Simulation summary

interstitial H atom beneath the Ru(0001) surface, the most weakly bound atom of an adsorbed layer of 10.5 H atoms/nm² (6 per cell), with the others left on the surface, most stable site 2.15 to 4.3 Å deep; r2SCAN+rVV10 on rescaled rev-vdW-DF2 geometries (remark: the same calculation in rev-vdW-DF2 missed its lab check on pure metals; reference state: metastable, as a structure with another adatom moved lies lower); energy with respect to surface-adsorbed H: 0.94 eV
subsurface interstitial H under the Ru/Si-terminated CsCl-type RuSi(110) surface, the most weakly bound atom of an adsorbed layer of 9.6 H atoms/nm² (7 per cell), with the others left on the surface, most stable site up to 2.15 Å deep; r2SCAN+rVV10 on rescaled rev-vdW-DF2 geometries (remark: the same calculation in rev-vdW-DF2 missed its lab check on pure metals); energy with respect to surface-adsorbed H: 1.36 eV
interstitial hydrogen just below the silicon-terminated (111) surface of C54-phase TiSi₂, axes a < b < c, the most weakly bound atom of an adsorbed layer of 10.3 H atoms/nm² (7 per cell), with the others left on the surface, most stable site 2.15 to 4.3 Å deep; r2SCAN+rVV10 on rescaled rev-vdW-DF2 geometries (remark: the same calculation in rev-vdW-DF2 missed its lab check on pure metals; the clean surface is partly reconstructed; the layer reconstructs the surface, and other reconstructions may be lower); energy with respect to surface-adsorbed H: 0.63 eV
interstitial H atom beneath the Cu(111) surface, the most weakly bound atom of an adsorbed layer of 9.9 H atoms/nm² (5 per cell), with the others left on the surface, most stable site up to 2.15 Å deep; RPBE on rescaled rev-vdW-DF2 geometries (remark: the same calculation in rev-vdW-DF2 missed its lab check on pure metals); energy with respect to surface-adsorbed H: 0.54 eV
interstitial H impurity in the subsurface of Ir(211) (stepped), the most weakly bound atom of an adsorbed layer of 9.6 H atoms/nm² (7 per cell), with the others left on the surface, most stable site up to 2.15 Å deep; r2SCAN+rVV10 on rescaled rev-vdW-DF2 geometries (remark: the same calculation in rev-vdW-DF2 missed its lab check on pure metals); energy with respect to surface-adsorbed H: 1.44 eV
subsurface interstitial H under the Mo(110) surface, the most weakly bound atom of an adsorbed layer of 10.7 H atoms/nm² (6 per cell), with the others left on the surface, most stable site up to 2.15 Å deep; BEEF-vdW on rescaled rev-vdW-DF2 geometries (remark: the same calculation in rev-vdW-DF2 missed its lab check on pure metals); energy with respect to surface-adsorbed H: 1.06 eV
subsurface interstitial H under the Rh(111) surface, the most weakly bound atom of an adsorbed layer of 10.6 H atoms/nm² (6 per cell), with the others left on the surface, most stable site 2.15 to 4.3 Å deep; RPBE on rescaled rev-vdW-DF2 geometries (remark: the same calculation in rev-vdW-DF2 missed its lab check on pure metals); energy with respect to surface-adsorbed H: 0.72 eV
interstitial H atom beneath the W(110) surface, the most weakly bound atom of an adsorbed layer of 15.8 H atoms/nm² (9 per cell), with the others left on the surface, most stable site up to 2.15 Å deep; r2SCAN+rVV10 on rescaled rev-vdW-DF2 geometries (remark: the same calculation in rev-vdW-DF2 missed its lab check on pure metals; metastable, as a structure with another adatom moved lies lower); energy with respect to surface-adsorbed H: 1.22 eV
subsurface H interstitial at the Si-terminated (112) surface of tetragonal WSi₂, the most weakly bound atom of an adsorbed layer of 9.7 H atoms/nm² (8 per cell), with the others left on the surface, most stable site up to 2.15 Å deep; rev-vdW-DF2 (remark: this method missed its lab check on pure metals); energy with respect to surface-adsorbed H: 1.16 eV
subsurface interstitial H under the Al-terminated Al3Ta(110) surface, the most weakly bound atom of an adsorbed layer of 10.0 H atoms/nm² (7 per cell), with the others left on the surface, most stable site up to 2.15 Å deep; BEEF-vdW on rescaled rev-vdW-DF2 geometries (remark: the same calculation in rev-vdW-DF2 missed its lab check on pure metals); energy with respect to surface-adsorbed H: 0.76 eV
subsurface interstitial H under the Ni-terminated δ-Ni2Si(100) surface, axes b < a < c, 1.9 H atoms/nm², most stable site up to 2.15 Å deep; rev-vdW-DF2 (remark: this method missed its lab check on pure metals); energy with respect to surface-adsorbed H: 0.84 eV